Relaxed structures from a DFT study of these cases:
- interstitial F in WSi2 (I4/mmm)
- a neutral Si vacancy in WSi2 (I4/mmm)
- F trapped at a vacancy of Si in WSi2 (I4/mmm)
- a neutral W vacancy in WSi2 (I4/mmm)
- F trapped at a vacancy of W in WSi2 (I4/mmm)
- F migration by the interstitial mechanism in WSi2 (I4/mmm)

They can include metastable forms, forms that only their symmetry keeps from distorting, and reference structures, such as a clean host or a free molecule. Many lattices were held, and may come from another functional. Learned potentials proposed many of the starting structures, and made any amorphous part.

A supercell (1 F, 128 Si and 64 W atoms), relaxed in r2SCAN:
193
Lattice="0 12.8529 -7.8052 0 12.8529 7.8052 12.8529 0 7.8052" pbc="T T T"
W 0.032 12.82 -7.746
Si 0.003 9.63 -5.185
Si 0.024 12.828 -5.155
Si 3.222 12.849 -5.185
Si 0.023 16.09 -5.158
W 1.615 11.237 -3.896
W 1.619 14.46 -3.893
Si 0.001 9.631 -2.611
Si 3.217 9.635 -2.613
Si 0.009 12.843 -2.605
Si 3.222 12.851 -2.612
Si 6.424 12.854 -2.613
Si 0.01 16.077 -2.606
Si 3.222 16.068 -2.612
Si 0.001 19.289 -2.612
Si 1.629 4.843 -1.278
Si 1.609 8.033 -1.29
Si 4.818 8.033 -1.29
Si 1.614 11.239 -1.294
Si 4.819 11.243 -1.289
Si 8.005 11.219 -1.273
Si 1.612 14.46 -1.295
Si 4.825 14.46 -1.287
Si 8.07 14.458 -1.283
Si 1.614 17.681 -1.295
Si 4.82 17.676 -1.29
Si 1.609 20.886 -1.289
W 3.209 3.215 0.003
W 0.001 6.425 0.003
W 3.217 6.431 0.001
W 6.422 6.43 -0.004
W 0 9.634 -0.002
W 3.216 9.636 -0.004
W 6.42 9.634 0.002
W 9.637 9.642 0.003
W 0.018 12.834 -0.029
W 3.218 12.852 -0.002
W 6.427 12.851 0.003
W 0.02 16.087 -0.032
W 3.219 16.067 -0.002
W 6.428 16.068 0.003
W 0 19.286 -0.003
W 3.216 19.283 -0.004
W 6.421 19.284 0.001
W 0.001 22.495 0.003
W 3.218 22.487 0.002
W 0.03 3.244 0.05
W 9.606 12.82 0.058
W 9.608 16.097 0.05
Si 1.633 1.607 1.313
Si 1.626 4.84 1.307
Si 4.82 4.819 1.288
Si 1.605 8.034 1.288
Si 4.819 8.032 1.287
Si 8.033 8.032 1.288
Si 1.612 11.241 1.278
Si 4.818 11.247 1.288
Si 8.012 11.227 1.309
Si 11.245 11.219 1.314
Si 1.609 14.46 1.271
Si 4.817 14.46 1.288
Si 8.005 14.46 1.312
Si 1.612 17.68 1.277
Si 4.818 17.672 1.287
Si 8.012 17.693 1.307
Si 1.605 20.885 1.288
Si 4.819 20.885 1.287
Si 1.625 24.079 1.309
Si 11.246 14.452 1.549
Si 3.221 3.217 2.62
Si 6.429 3.218 2.607
Si 0.003 6.436 2.619
Si 3.219 6.432 2.616
Si 6.415 6.437 2.606
Si 9.634 6.423 2.607
Si 0.005 9.643 2.607
Si 3.225 9.627 2.606
Si 6.419 9.633 2.617
Si 9.635 9.63 2.62
Si 3.209 12.848 2.607
Si 6.416 12.849 2.62
Si 9.614 12.828 2.65
Si 3.209 16.071 2.607
Si 6.416 16.07 2.619
Si 9.615 16.09 2.647
Si 0.004 19.276 2.607
Si 3.224 19.291 2.606
Si 6.419 19.285 2.616
Si 9.635 19.289 2.619
Si 3.218 22.486 2.617
Si 6.413 22.48 2.606
W 4.835 1.607 3.904
W 1.615 4.829 3.908
W 4.822 4.822 3.902
W 8.017 4.835 3.887
W 1.608 8.036 3.902
W 4.819 8.033 3.902
W 8.03 8.03 3.902
W 11.245 8.018 3.904
W 1.625 11.227 3.886
W 4.816 11.244 3.902
W 8.023 11.237 3.909
W 11.245 11.233 3.914
W 1.58 14.457 3.908
W 4.802 14.46 3.904
W 8.019 14.46 3.913
W 1.621 17.688 3.886
W 4.816 17.675 3.902
W 8.023 17.682 3.908
W 11.245 17.686 3.911
W 1.608 20.883 3.902
W 4.819 20.886 3.902
W 8.03 20.889 3.902
W 4.822 24.097 3.902
W 8.014 24.08 3.886
W 11.245 14.461 3.95
Si 6.426 3.212 5.192
Si 9.529 3.325 5.163
Si 3.217 6.431 5.191
Si 6.423 6.429 5.189
Si 9.64 6.427 5.192
Si 12.851 6.427 5.192
Si 3.217 9.635 5.189
Si 6.421 9.635 5.192
Si 9.637 9.63 5.194
Si 0.129 12.724 5.172
Si 9.628 12.843 5.2
Si 3.213 12.854 5.193
Si 6.416 12.851 5.193
Si 3.211 16.064 5.192
Si 6.416 16.068 5.193
Si 9.628 16.077 5.199
Si 0.111 16.18 5.164
Si 3.215 19.282 5.189
Si 6.421 19.284 5.191
Si 9.637 19.289 5.193
Si 6.421 22.488 5.189
Si 9.64 22.493 5.193
Si 8.009 4.843 6.527
Si 11.245 4.786 6.521
Si 4.819 8.032 6.515
Si 8.029 8.033 6.516
Si 11.245 8.028 6.518
Si 1.634 11.218 6.533
Si 4.819 11.243 6.516
Si 8.024 11.239 6.511
Si 11.245 11.24 6.511
Si 1.567 14.458 6.522
Si 4.813 14.459 6.518
Si 8.026 14.46 6.511
Si 11.245 14.461 6.519
Si 4.818 17.676 6.515
Si 8.024 17.681 6.51
Si 11.245 17.68 6.51
Si 8.029 20.886 6.516
Si 11.245 20.892 6.518
Si 11.245 24.14 6.524
Si 11.244 1.616 7.149
W 9.637 6.424 7.808
W 6.422 9.636 7.802
W 9.638 9.634 7.804
W 9.619 12.834 7.776
W 3.211 12.85 7.808
W 6.42 12.852 7.803
W 6.419 16.067 7.803
W 9.618 16.088 7.773
W 9.638 19.286 7.803
Si 11.245 14.461 8.998
Si 11.245 4.847 9.116
Si 8.033 8.034 9.093
Si 11.245 8.036 9.093
Si 4.82 11.247 9.093
Si 8.026 11.241 9.083
Si 11.245 11.244 9.077
Si 4.821 14.46 9.093
Si 8.028 14.46 9.076
Si 8.025 17.68 9.082
Si 11.245 17.678 9.075
Si 11.245 20.885 9.093
Si 9.633 9.643 10.412
Si 6.429 12.848 10.412
Si 9.644 12.862 10.37
Si 12.846 12.862 10.37
Si 9.645 16.063 10.363
Si 12.845 16.062 10.364
W 11.243 14.474 11.406
W 11.245 8.051 11.709
W 11.246 11.276 11.712
W 8.057 14.457 11.713
W 11.246 17.652 11.713
Si 12.851 9.64 12.998
Si 9.511 12.726 12.976
F 11.255 14.388 13.387

A supercell (1 F, 128 Si and 64 W atoms), relaxed in r2SCAN:
193
Lattice="0 12.8529 -7.8052 0 12.8529 7.8052 12.8529 0 7.8052" pbc="T T T"
Si -0.001 9.634 -5.189
Si -0.001 12.852 -5.184
Si 3.219 12.852 -5.184
Si -0.001 16.067 -5.198
W 1.608 8.037 -3.902
W 1.607 11.244 -3.901
W 4.823 11.243 -3.899
W 1.606 14.46 -3.904
Si -0.001 6.441 -2.617
Si -0.001 9.64 -2.613
Si 3.213 9.639 -2.612
Si 0 12.854 -2.616
Si 3.214 12.853 -2.613
Si 6.424 12.853 -2.611
Si 0 16.066 -2.611
Si 3.214 16.067 -2.615
Si -0.001 19.272 -2.612
Si 1.625 4.838 -1.286
Si 1.609 8.035 -1.29
Si 4.821 8.033 -1.289
Si 1.608 11.249 -1.292
Si 4.819 11.244 -1.29
Si 8.015 11.242 -1.286
Si 1.613 14.463 -1.29
Si 4.82 14.46 -1.291
Si 8.023 14.457 -1.287
Si 1.605 17.665 -1.288
Si 4.819 17.674 -1.292
Si 1.615 20.87 -1.282
W -0.001 3.213 -0.018
W 3.224 3.223 0.013
W -0.001 6.431 0
W 3.217 6.428 0.003
W 6.425 6.429 0
W -0.001 9.637 -0.003
W 3.214 9.635 -0.001
W 6.424 9.636 0.001
W 9.622 9.621 0.014
W 3.222 12.847 -0.01
W 9.615 12.841 0.023
W -0.001 12.853 -0.003
W 6.424 12.852 0.003
W -0.001 16.062 -0.004
W 3.224 16.076 -0.011
W 6.428 16.072 0.001
W 9.628 16.076 0.013
W -0.001 19.276 -0.002
W 3.215 19.278 0
W -0.001 22.483 0.001
W 3.23 22.474 0.015
W -0.001 25.675 0.01
Si 1.604 1.602 1.296
Si 1.605 4.823 1.29
Si 4.827 4.826 1.295
Si 1.607 8.031 1.287
Si 4.822 8.029 1.289
Si 8.022 8.024 1.296
Si 1.618 11.242 1.275
Si 4.823 11.244 1.288
Si 8.02 11.242 1.3
Si 11.245 11.238 1.309
Si 1.626 14.47 1.29
Si 4.829 14.462 1.282
Si 8.02 14.465 1.299
Si 11.248 14.455 1.296
Si 1.604 17.67 1.289
Si 4.828 17.677 1.286
Si 8.025 17.679 1.295
Si 1.605 20.881 1.293
Si 4.83 20.877 1.296
Si 1.607 24.091 1.309
Si 0 12.824 2.537
Si 3.214 3.215 2.616
Si 6.427 3.219 2.614
Si -0.001 6.426 2.613
Si 3.214 6.421 2.613
Si 6.423 6.428 2.614
Si 9.632 6.434 2.61
Si -0.001 9.633 2.599
Si 3.232 9.619 2.605
Si 6.425 9.637 2.616
Si 9.634 9.636 2.62
Si 3.241 12.853 2.595
Si 6.425 12.853 2.618
Si 9.633 12.852 2.621
Si 3.231 16.095 2.587
Si 6.425 16.071 2.614
Si 9.638 16.068 2.616
Si -0.001 19.278 2.61
Si 3.22 19.287 2.61
Si 6.429 19.281 2.614
Si 9.638 19.274 2.613
Si 3.218 22.489 2.62
Si 6.427 22.49 2.616
Si 0 16.01 2.655
W 1.784 14.508 3.846
W 4.819 1.608 3.905
W 8.016 1.606 3.909
W 1.605 4.819 3.9
W 4.821 4.821 3.904
W 8.025 4.828 3.901
W 11.236 4.849 3.898
W 1.609 8.032 3.904
W 4.822 8.027 3.903
W 8.029 8.032 3.905
W 11.244 8.037 3.903
W 1.634 11.223 3.888
W 4.82 11.238 3.904
W 8.029 11.243 3.906
W 11.245 11.245 3.905
W 4.835 14.459 3.909
W 8.032 14.461 3.905
W 11.246 14.46 3.901
W 1.616 17.702 3.898
W 4.827 17.681 3.901
W 8.031 17.674 3.904
W 11.246 17.672 3.899
W 4.822 20.885 3.905
W 8.03 20.88 3.903
W 11.243 20.885 3.904
W 8.032 24.091 3.904
F 0 13.817 4.814
Si 6.424 3.213 5.193
Si 9.604 3.238 5.192
Si 3.213 6.421 5.192
Si 6.425 6.427 5.195
Si 9.636 6.432 5.193
Si 0 9.571 5.195
Si 3.233 9.62 5.189
Si 6.428 9.636 5.194
Si 9.639 9.639 5.193
Si 3.208 12.851 5.198
Si 6.428 12.852 5.194
Si 9.638 12.853 5.192
Si 3.248 16.091 5.192
Si 6.428 16.066 5.193
Si 9.638 16.067 5.19
Si -0.001 16.226 5.202
Si 3.216 19.285 5.193
Si 6.427 19.28 5.195
Si 9.639 19.274 5.192
Si 6.424 22.489 5.194
Si 9.619 22.473 5.189
Si 0 12.241 5.411
Si 8.024 4.826 6.518
Si 11.227 4.838 6.519
Si 4.826 8.027 6.518
Si 8.031 8.033 6.516
Si 11.243 8.036 6.515
Si 4.837 11.242 6.519
Si 8.033 11.244 6.515
Si 11.244 11.249 6.513
Si 4.829 14.457 6.518
Si 8.032 14.46 6.514
Si 11.239 14.463 6.516
Si 4.828 17.679 6.518
Si 8.033 17.674 6.513
Si 11.247 17.665 6.517
Si 8.026 20.879 6.518
Si 11.237 20.871 6.523
Si 11.16 1.642 6.566
Si 1.739 11.199 6.578
Si 1.692 14.495 6.566
Si 11.113 24.052 6.578
W 6.427 6.429 7.805
W 9.635 6.428 7.809
W 6.428 9.636 7.807
W 9.637 9.635 7.804
W 3.237 12.841 7.828
W 9.63 12.847 7.795
W 6.428 12.852 7.808
W 6.424 16.072 7.807
W 9.628 16.076 7.794
W 9.636 19.278 7.806
Si 11.247 4.823 9.095
Si 8.03 8.03 9.094
Si 11.245 8.031 9.092
Si 4.832 11.242 9.105
Si 8.029 11.244 9.093
Si 11.234 11.242 9.08
Si 4.832 14.465 9.104
Si 8.023 14.462 9.087
Si 11.226 14.47 9.095
Si 8.024 17.677 9.091
Si 11.248 17.67 9.095
Si 11.247 20.881 9.098
Si 9.62 9.619 10.41
Si 6.427 12.852 10.423
Si 9.611 12.853 10.4
Si 9.621 16.095 10.392
W 11.218 11.223 11.694
W 11.068 14.508 11.652
Si 9.644 12.851 13.003

A supercell (1 F, 127 Si and 64 W atoms), relaxed in r2SCAN:
192
Lattice="0 12.8529 -7.8052 0 12.8529 7.8052 12.8529 0 7.8052" pbc="T T T"
W 0 12.844 -7.8
Si 0 12.771 -5.183
Si 3.229 12.87 -5.186
Si 0 16.059 -5.191
W 1.664 11.304 -3.865
W 1.603 14.471 -3.904
Si 0 9.64 -2.733
Si 0 6.435 -2.609
Si 3.205 9.64 -2.609
Si 0 12.846 -2.609
Si 3.196 12.836 -2.608
Si 6.423 12.849 -2.613
Si 0 16.064 -2.611
Si 3.209 16.063 -2.613
Si 0 19.28 -2.614
Si 1.606 4.822 -1.29
Si 1.596 8.044 -1.301
Si 4.817 8.034 -1.29
Si 1.596 11.236 -1.301
Si 4.818 11.246 -1.29
Si 8.034 11.249 -1.29
Si 1.606 14.458 -1.29
Si 4.818 14.458 -1.291
Si 8.028 14.465 -1.294
Si 1.609 17.675 -1.29
Si 4.825 17.668 -1.294
Si 1.589 20.903 -1.294
W 0 22.493 -0.057
W 0 3.205 0.003
W 0 6.42 0.01
W 3.219 6.421 0.004
W 0 9.64 -0.016
W 3.22 9.64 0.01
W 6.434 9.64 0.003
W 9.648 9.64 0.005
W 0 12.861 0.01
W 3.219 12.859 0.004
W 6.428 12.855 -0.001
W 9.633 12.859 -0.005
W 0 16.075 0.003
W 3.215 16.068 -0.001
W 6.426 16.066 0
W 0 19.288 0.005
W 3.219 19.274 -0.005
W 3.205 22.493 0.005
Si 1.599 1.601 1.298
Si 1.605 4.82 1.29
Si 4.818 4.822 1.29
Si 1.608 8.032 1.283
Si 4.819 8.035 1.29
Si 8.038 8.04 1.298
Si 1.608 11.248 1.283
Si 4.819 11.245 1.29
Si 8.039 11.239 1.298
Si 11.193 11.3 1.294
Si 1.605 14.46 1.291
Si 4.818 14.458 1.29
Si 8.032 14.461 1.288
Si 11.253 14.454 1.298
Si 1.599 17.679 1.298
Si 4.821 17.672 1.288
Si 8.035 17.675 1.29
Si 1.66 20.833 1.295
Si 4.814 20.893 1.298
Si 1.659 24.152 1.295
F 12.849 9.639 2.073
Si 3.21 3.212 2.611
Si 6.426 3.214 2.611
Si 0 6.43 2.608
Si 3.212 6.428 2.61
Si 6.428 6.429 2.611
Si 9.623 6.411 2.618
Si 0 9.64 2.603
Si 3.21 9.64 2.609
Si 6.433 9.64 2.615
Si 9.721 9.64 2.622
Si 0 12.85 2.609
Si 3.212 12.852 2.61
Si 6.428 12.851 2.611
Si 9.623 12.87 2.618
Si 0 16.073 2.615
Si 3.21 16.068 2.611
Si 6.426 16.066 2.611
Si 9.642 16.065 2.611
Si 3.229 19.263 2.619
Si 6.424 19.282 2.611
Si 9.64 19.281 2.61
Si 0 19.361 2.622
Si 3.131 22.493 2.622
Si 6.419 22.493 2.615
W 4.823 1.611 3.904
W 8.033 1.608 3.901
W 1.606 4.822 3.904
W 4.82 4.82 3.901
W 8.03 4.817 3.904
W 1.609 8.031 3.895
W 4.818 8.033 3.904
W 8.022 8.037 3.901
W 11.189 7.976 3.94
W 1.609 11.249 3.895
W 4.818 11.246 3.904
W 8.022 11.243 3.901
W 11.189 11.304 3.941
W 1.606 14.458 3.904
W 4.82 14.46 3.901
W 8.03 14.463 3.904
W 11.249 14.47 3.901
W 1.603 17.662 3.901
W 4.823 17.67 3.904
W 8.032 17.672 3.901
W 11.246 17.675 3.904
W 1.664 20.829 3.94
W 4.83 20.89 3.901
W 8.034 20.886 3.904
W 4.831 24.096 3.901
Si 6.426 3.214 5.192
Si 9.644 3.217 5.192
Si 3.211 6.429 5.191
Si 6.43 6.431 5.192
Si 9.657 6.444 5.197
Si 0 9.64 5.189
Si 3.213 9.64 5.191
Si 6.429 9.64 5.194
Si 9.647 9.64 5.196
Si 6.43 12.849 5.192
Si 9.656 12.836 5.197
Si 0 12.853 5.191
Si 3.211 12.851 5.191
Si 0 16.069 5.194
Si 3.209 16.07 5.192
Si 6.426 16.066 5.192
Si 9.643 16.063 5.192
Si 3.196 19.296 5.197
Si 6.423 19.284 5.192
Si 9.641 19.281 5.191
Si 6.423 22.493 5.194
Si 9.64 22.493 5.191
Si 11.243 1.605 6.515
Si 8.035 4.822 6.514
Si 11.247 4.822 6.515
Si 4.818 8.031 6.515
Si 8.035 8.034 6.515
Si 11.257 8.044 6.504
Si 1.589 11.229 6.511
Si 4.818 11.249 6.515
Si 8.035 11.246 6.515
Si 11.257 11.236 6.504
Si 1.609 14.458 6.515
Si 4.825 14.465 6.511
Si 8.035 14.458 6.514
Si 11.246 14.458 6.515
Si 4.818 17.675 6.514
Si 8.027 17.667 6.511
Si 11.243 17.674 6.515
Si 8.034 20.884 6.515
Si 11.263 20.903 6.51
Si 11.263 24.082 6.51
W 9.638 3.212 7.804
W 6.425 6.425 7.804
W 9.634 6.421 7.809
W 6.418 9.64 7.808
W 9.632 9.64 7.815
W 3.219 12.859 7.8
W 6.425 12.855 7.804
W 9.634 12.859 7.809
W 3.214 16.065 7.804
W 6.426 16.066 7.805
W 9.638 16.068 7.804
W 6.427 19.278 7.804
W 9.633 19.273 7.8
Si 11.248 4.82 9.096
Si 8.033 8.035 9.095
Si 11.245 8.032 9.088
Si 4.814 11.239 9.103
Si 8.033 11.245 9.096
Si 11.245 11.248 9.088
Si 4.821 14.461 9.094
Si 8.034 14.458 9.095
Si 11.248 14.46 9.096
Si 8.031 17.672 9.094
Si 11.253 17.679 9.103
Si 11.192 20.832 9.099
Si 9.642 9.64 10.414
Si 6.424 12.851 10.416
Si 9.641 12.852 10.415
Si 9.642 16.068 10.417
W 11.243 8.03 11.7
W 8.035 11.246 11.709
W 11.243 11.25 11.7
W 11.246 14.458 11.709
W 11.249 17.662 11.706
Si 9.641 12.851 12.996

A supercell (1 F, 128 Si and 63 W atoms), relaxed in r2SCAN:
192
Lattice="0 12.8529 -7.8052 0 12.8529 7.8052 12.8529 0 7.8052" pbc="T T T"
Si -0.001 9.635 -5.196
Si -0.001 12.853 -5.205
Si 3.217 12.853 -5.196
Si -0.001 16.07 -5.196
W 1.606 8.033 -3.897
W 4.819 11.246 -3.897
W 1.602 11.25 -3.914
W 1.602 14.455 -3.914
W 4.819 14.46 -3.897
W 1.606 17.673 -3.897
Si -0.001 6.425 -2.613
Si -0.001 9.637 -2.615
Si 3.212 9.64 -2.615
Si -0.001 12.853 -2.631
Si 3.215 12.853 -2.615
Si 6.427 12.853 -2.613
Si -0.001 16.069 -2.615
Si 3.212 16.065 -2.615
Si -0.001 19.281 -2.613
Si 1.617 4.828 -1.291
Si 1.607 8.031 -1.287
Si 4.819 8.033 -1.286
Si 1.608 11.244 -1.296
Si 4.82 11.245 -1.287
Si 8.024 11.235 -1.291
Si 1.608 14.462 -1.296
Si 4.82 14.461 -1.287
Si 8.024 14.471 -1.291
Si 1.607 17.674 -1.287
Si 4.819 17.673 -1.286
Si 1.617 20.878 -1.291
W -0.001 3.218 0.001
W 3.242 3.243 0.009
W -0.001 6.409 0.002
W 3.213 6.433 0.003
W 6.426 6.426 0.003
W -0.001 9.639 0
W 3.209 9.643 0.003
W 6.419 9.639 0.003
W 9.609 9.61 0.009
W -0.001 12.853 -0.012
W 3.213 12.853 0
W 6.443 12.853 0.002
W 9.634 12.853 0.001
W -0.001 16.067 0
W 3.209 16.063 0.002
W 6.419 16.067 0.003
W 9.609 16.096 0.009
W -0.001 19.297 0.002
W 3.213 19.273 0.004
W 6.426 19.279 0.003
W -0.001 22.488 0.001
W 3.242 22.463 0.009
Si 1.547 1.548 1.229
Si 11.304 11.304 1.229
Si 11.304 14.401 1.229
Si 1.547 24.158 1.229
Si 1.618 4.82 1.299
Si 4.831 4.831 1.299
Si 1.607 8.029 1.29
Si 4.82 8.031 1.29
Si 8.02 8.021 1.298
Si 1.613 11.239 1.283
Si 4.823 11.244 1.29
Si 8.032 11.234 1.299
Si 1.613 14.467 1.283
Si 4.823 14.461 1.29
Si 8.032 14.472 1.299
Si 1.607 17.677 1.29
Si 4.82 17.674 1.291
Si 8.02 17.684 1.299
Si 1.618 20.886 1.299
Si 4.831 20.874 1.299
Si -0.001 12.853 2.532
Si 3.197 3.197 2.608
Si 6.426 3.214 2.617
Si -0.001 6.423 2.617
Si 3.213 6.427 2.617
Si 6.426 6.426 2.618
Si 9.638 6.426 2.617
Si -0.001 9.629 2.616
Si 3.221 9.631 2.613
Si 6.425 9.639 2.617
Si 9.654 9.655 2.608
Si 3.223 12.853 2.616
Si 6.429 12.853 2.617
Si 9.634 12.853 2.609
Si -0.001 16.077 2.616
Si 3.221 16.075 2.613
Si 6.425 16.067 2.617
Si 9.654 16.05 2.608
Si -0.001 19.283 2.617
Si 3.213 19.279 2.617
Si 6.426 19.279 2.618
Si 9.638 19.28 2.617
Si 3.197 22.508 2.608
Si 6.426 22.492 2.617
W 8.033 1.609 3.903
W 4.818 4.819 3.905
W 8.029 4.823 3.904
W 11.243 4.819 3.903
W 1.608 8.034 3.903
W 4.822 8.03 3.904
W 8.033 8.034 3.905
W 11.245 8.033 3.908
W 1.608 11.244 3.914
W 4.818 11.244 3.903
W 8.032 11.246 3.908
W 11.249 11.25 3.891
W 1.608 14.461 3.914
W 4.818 14.462 3.903
W 8.032 14.46 3.908
W 11.249 14.455 3.891
W 1.608 17.671 3.903
W 4.822 17.676 3.904
W 8.033 17.672 3.905
W 11.245 17.673 3.908
W 4.818 20.887 3.905
W 8.029 20.883 3.904
W 11.243 20.887 3.903
W 8.033 24.097 3.903
Si -0.001 12.853 4.947
Si 6.42 3.217 5.193
Si 9.621 3.231 5.191
Si 3.216 6.421 5.193
Si 6.426 6.426 5.193
Si 9.635 6.432 5.194
Si 3.23 9.621 5.191
Si 6.431 9.636 5.193
Si 9.64 9.641 5.19
Si -0.001 9.656 5.211
Si 3.196 12.853 5.211
Si 6.424 12.853 5.192
Si 9.636 12.853 5.19
Si -0.001 16.05 5.211
Si 3.231 16.084 5.19
Si 6.431 16.07 5.193
Si 9.64 16.065 5.19
Si 3.216 19.285 5.193
Si 6.426 19.279 5.193
Si 9.635 19.274 5.193
Si 6.42 22.489 5.193
Si 9.62 22.474 5.191
Si 8.026 4.826 6.52
Si 11.234 4.828 6.515
Si 4.825 8.027 6.52
Si 8.032 8.033 6.519
Si 11.244 8.031 6.518
Si 4.827 11.235 6.515
Si 8.031 11.245 6.518
Si 11.243 11.244 6.509
Si 4.827 14.471 6.515
Si 8.031 14.461 6.518
Si 11.243 14.462 6.509
Si 4.825 17.679 6.52
Si 8.032 17.672 6.519
Si 11.244 17.674 6.518
Si 8.026 20.88 6.52
Si 11.234 20.877 6.514
Si 11.141 1.711 6.551
Si 1.71 11.142 6.551
F -0.001 12.854 6.627
Si 1.71 14.564 6.55
Si 11.141 23.994 6.551
W 9.638 6.433 7.809
W 6.432 9.639 7.809
W 9.642 9.643 7.808
W 3.217 12.853 7.806
W 6.408 12.853 7.807
W 9.638 12.853 7.805
W 6.432 16.067 7.809
W 9.642 16.063 7.808
W 9.638 19.273 7.809
Si 11.233 4.82 9.104
Si 8.031 8.031 9.096
Si 11.243 8.029 9.095
Si 4.819 11.234 9.104
Si 8.028 11.244 9.095
Si 11.238 11.239 9.088
Si 4.819 14.472 9.104
Si 8.028 14.461 9.095
Si 11.238 14.467 9.088
Si 8.031 17.674 9.096
Si 11.243 17.677 9.095
Si 11.233 20.886 9.104
Si 9.63 9.631 10.418
Si 6.422 12.853 10.422
Si 9.628 12.853 10.421
Si 9.63 16.075 10.418
W 11.244 11.244 11.719
W 11.244 14.461 11.719
Si 9.655 12.853 13.017
